Simulation summary

Within r2SCAN meta-GGA, the (113) face of BCe2Pt2Rh4 [P4/mmm] is found to have a surface energy per unit area of 1.82 J m⁻².